Simulation summary

r²SCAN+rVV10 predicts that a shorted capacitor of polar (Pca21) Hf0.5Zr0.5O2 (001) between Mo(110) electrodes (8 cation planes thick, ordered alloy, bcc Mo strained to fit the film, abrupt single-domain model, polarization counted from cubic fluorite, with 1 O removed for each outermost cation at its top interface, at the top electrode) (remark: this method missed its lab check; includes any change in the interface's bonding) has an n-type Schottky barrier for P away from the electrode relative to P toward it of 0.96 eV, a change in electron Schottky barrier height on polarization reversal, scaled to a thick film (P away from minus toward the electrode) of 1.07 eV and an effective screening length λ_eff of 0.087 Å.
r²SCAN molecular dynamics gives one impact of a neutral 50 eV Ar atom on reorganized amorphous Si3N4 network with fluorine and NH present (incident along the normal, on a line that passes 1.77 Å from H 0.7 Å above the top and 1.30 Å from N at the top, slab at 0 K, depths below the host's highest atom, negative above it) (remark: the total energy wasn't well conserved; one trajectory, not a mean; a learned potential made the glass) a substrate kinetic energy E_k at 0.8 fs of 0.00 eV, a substrate kinetic energy E_k at 5 fs of 0.00 eV, a substrate kinetic energy E_k at 9.2 fs of 0.03 eV, a substrate kinetic energy E_k at 13.5 fs of 0.59 eV, a substrate kinetic energy E_k at 18.2 fs of 3.70 eV and a substrate kinetic energy E_k at 23.7 fs of 10.44 eV.
optB88-vdW//rev-vdW-DF2 gives the reaction CH3CO* → CH3C* + O* on Pt(111) (remark: not checked against measurements) a surface reaction energy ΔE, each adsorbate in its own cell of 0.39 eV.
ωB97M-V/SMD//B3LYP-D4 gives the reaction of aqueous HF with Si(SiH3)F2-H (a cluster model of silicon) that breaks the Si-H bond (3 extra explicit H2O, [etchant] = 1 M, associative pathway) (remark: this method missed its lab check) an electronic complexation energy (reactant complex minus separated reactants) of -26.3 kJ mol⁻¹, an electronic energy of the first transition state (Si–F bond formation with hydrogen transfer) with respect to the isolated reactants of -22.0 kJ mol⁻¹, an electronic energy of the adduct intermediate relative to the separated reactants of -45.2 kJ mol⁻¹, an electronic energy of the second transition state (Si–H bond breaking with hydrogen transfer) with respect to the isolated reactants of 10.1 kJ mol⁻¹ and a relative electronic energy of the product complex (separated reactants set to zero) of -110.1 kJ mol⁻¹.
r²SCAN+rVV10 gives PH3 adsorbed on α-cristobalite SiO2(101) with 4.9 Si-CH3 per nm² (coverage 0.61 per nm², intact) (remark: not checked against measurements) a ΔE_ads (negative means binding) of -0.18 eV.
r²SCAN-D4//ωB97X-D3(BJ) gives the gas-phase dissociation SnH3(OiPr) → SnH3 + OiPr (remark: not checked against measurements) a D_0 of 3.10 eV.
PBE0-D3(BJ) predicts that the gas-phase reaction AlEt3(NHMe2) → AlEt3 + HNMe2 (remark: this method missed its lab check) has a ΔH_diss(298 K) of the bond of 116.4 kJ mol⁻¹ and a reaction entropy at 298 K and 1 bar of 181 J/(mol K).
harmonic transition-state theory on RPBE//rev-vdW-DF2 predicts that the reaction of adsorbed cyclo[CCH(O)CHCHCHCH] with adsorbed O to adsorbed cyclo[CCH(O)CCHCHCH] and OH on Mo(111) has a 200 °C forward rate constant per site at unit coverages, log10(k/s⁻¹) of -0.3, a 300 °C forward rate constant per site at unit coverages, log10(k/s⁻¹) of 2.1, a 400 °C forward rate constant per site at unit coverages, log10(k/s⁻¹) of 3.8 and a log₁₀(k_−1/s⁻¹), reverse step, per site with θ = 1 for each reacting adsorbate, T = 300 °C of 3.3.
scalar-relativistic r²SCAN gives an isolated Te⁰–Au⁰ atom pair (lowest electronic state found, unrestricted calculation) a net number of unpaired spins at a separation of 0.9 Å of 1, a net number of unpaired spins at a separation of 1 Å of 1, a net number of unpaired spins at a separation of 1.1 Å of 1, a net number of unpaired spins at a separation of 1.2 Å of 1, a net number of unpaired spins at a separation of 1.3 Å of 1 and a net number of unpaired spins at a separation of 1.4 Å of 1.
r²SCAN+rVV10 predicts that P21/c Hf0.5Zr0.5O2 with 3.12% of the cations replaced by Mg, charge-balanced by O vacancies at 1.56% site concentration (epitaxially strained to the (001) plane of the polar phase at -1% biaxial strain, in its own lowest-energy orientation, single Zr16Hf15MgO63 SQS) has a β angle of 98.3 deg, a cell volume normalized per cation site of 33.98 Å³ and a mean biaxial stress (tension positive) of -5.2 GPa.
HSE06 ΔSCF on r²SCAN+rVV10 geometries gives a Cl atom (bonded to Ti, and to Zn of the surface) of intact adsorbed TiCl4 on clean surface of InGaZnO4 in the amorphous phase (at a coverage of 0.86/nm²) (remark: not checked against measurements; one small patch, and a learned potential made the glass) a Cl 2p3/2 CLS vs. Ti-bonded Cl in gas-phase TiCl4 of -1.27 eV.
transition-state theory on optB88-vdW//r²SCAN+rVV10 predicts that the reaction Hf(NMe2)4 → Hf(NMe2)3* + NMe2* (Hf(NMe2)4 = tetrakis(dimethylamido)hafnium) at a full inhibitor layer of bis(dimethylamino)dimethylsilane (bound by SiMe2(NMe2)2 → SiC6H17N2* + ½ H2; 0.7 per nm²) on bare Co(0001) (1.47 nm² cell, gas at 10 Pa) (remark: not checked against measurements; an unconfirmed saddle; the inhibitors move aside, over an unknown barrier; the product can fall back, so it assumes a further step that takes 1 s; with estimated vibrations) has a log10 of the net turnover frequency in s⁻¹ at 150 °C, neglecting competing reactions of 3.3, a log10 of the net turnover frequency in s⁻¹ at 250 °C, neglecting competing reactions of 1.8 and a log10 of the net turnover frequency in s⁻¹ at 350 °C, neglecting competing reactions of -1.3.